DFT results

Within optB88-vdW, Pt4Se5Te3 (space group P3m1, No. 156) is found to have a density of states within about 0.4 eV of the Fermi energy of 0.322 states/eV per atom.

Within DFT (PBE), TiW2CN2 (space group P-6m2, No. 187) is found to have a density of states within about 0.4 eV of the Fermi energy of 0.239 states/eV per atom.

Within DFT (PBEsol), KP2 (space group Fd-3m, No. 227) (remark: doubtful) is found to have a density of states within about 0.4 eV of the Fermi energy of 0.594 states/eV per atom.

A neutral Mo vacancy in WMo2C3 (space group P-6m2) (24-atom cell) was studied in DFT-LDA, where its density of states within about 0.4 eV of the Fermi energy equals 0.286 states/eV per atom.

Within DFT (PBE), La2RuFeSi2 (space group P-4m2, No. 115) is found to have a density of states within about 0.4 eV of the Fermi energy of 0.788 states/eV per atom.

C15 RbBi2 was studied in DFT (PBE) (remark: doubtful), where its density of states within about 0.4 eV of the Fermi energy equals 0.571 states/eV per atom.

Within DFT (PBEsol), dinickel germanide (Ni2Ge) (space group P63/mmc, No. 194) is found to have a density of states within about 0.4 eV of the Fermi energy of 0.559 states/eV per atom.

Ti2TaCo9 (space group P4/mmm, No. 123) was studied in PW91, where its density of states within about 0.4 eV of the Fermi energy equals 1.309 states/eV per atom.

Within DFT (PBEsol), LaRu3B2 (space group P6/mmm) is found to have a density of states within about 0.4 eV of the Fermi energy of 0.732 states/eV per atom.

C substituting for N in WRuN (space group P4/nmm) (12.5% C) was studied in DFT (PBE), where its density of states within about 0.4 eV of the Fermi energy equals 0.642 states/eV per atom.

Within GFN1-xTB (tight binding), an Al-on-Ge substitution (Al_Ge) (next to 4 Ge) in SiGe5C2 (space group P-42m, No. 111) (sublattice concentration 1/20) is found to have a density of states within about 0.4 eV of the Fermi energy of 0.181 states/eV per atom.

Within DFT (PBEsol), a neutral vacancy on the Au sublattice (V_Au) in B2 AuZn (32-atom supercell) is found to have a density of states within about 0.4 eV of the Fermi energy of 0.245 states/eV per atom.